SrAl2Si2 [P-3m1], (11-20) surface, 4.2 Å thick | DFT-PBE (remark: doubtful: it includes the strain energy of another functional's geometry) | surface formation energy: 0.8 J m⁻²
Fe2CoNiB2 [Fmm2], (110) surface, 5.3 Å thick | DFT-PBE (remark: doubtful: it includes the strain energy of another functional's geometry) | surface formation energy: 2.6 J m⁻²
SrPd2As2 [P4/nmm], (100) surface, 8.8 Å thick | DFT-PBEsol | surface formation energy: 0.9 J m⁻²
ordered Hf0.5Zr0.5O2 [P21], (100) surface, 10.2 Å thick | DFT-PBE | surface formation energy: 1.5 J m⁻²
tetragonal caesium superoxide, (100) surface, 8.9 Å thick | optB86b-vdW (remark: doubtful: it includes the strain energy of another functional's geometry) | surface formation energy: 0.3 J m⁻²
Ba [Fm-3m], (111) surface, 10.7 Å film | MS2 | surface formation energy: 0.3 J m⁻²
HfMo [Cmmm], (010) surface, 7.4 Å thick | rev-vdW-DF2 (remark: doubtful: it includes the strain energy of another functional's geometry) | surface formation energy: 2.0 J m⁻²
LaRhGe3 [I4mm], (100) surface, 6.7 Å film | DFT-r2SCAN (remark: doubtful: it includes the strain energy of another functional's geometry) | surface formation energy: 1.0 J m⁻²
RuNiAl2 [P4/mmm], (110) surface, 6.4 Å thick | vdW-DF-cx (remark: doubtful: it includes the strain energy of another functional's geometry) | surface formation energy: 2.4 J m⁻²
beta-NaFeO2-type lithium gallium disulfide, (100) surface, 9.8 Å thick | PET-OMat-S (machine-learned potential) | surface formation energy: 0.5 J m⁻²
β-tin-type InSb [I-4m2], (100) surface, 11.6 Å film | DFT-PBEsol | surface formation energy: 0.4 J m⁻²
ZnHfO3 [R3c], (11-20) surface, 7.9 Å thick | PET-OMat-S (machine-learned potential) | surface formation energy: 1.2 J m⁻²
TiMoGe2Si2 [C2], (100) surface, 8.4 Å thick | optB86b-vdW (remark: doubtful: it includes the strain energy of another functional's geometry) | surface formation energy: 1.8 J m⁻²
MnP-type platinum monosilicide, (001) surface, 14.9 Å thick | PET-OMat-S (machine-learned potential) | surface formation energy: 1.4 J m⁻²
ZrTiSi4 [Pmmn], (010) surface, 5.4 Å film | DFT-PBEsol (remark: doubtful: it includes the strain energy of another functional's geometry) | surface formation energy: 1.9 J m⁻²
diantimony tritelluride [Immm], (100) surface, 8.6 Å thick | DFT (LDA) (remark: doubtful: it includes the strain energy of another functional's geometry) | surface formation energy: 0.4 J m⁻²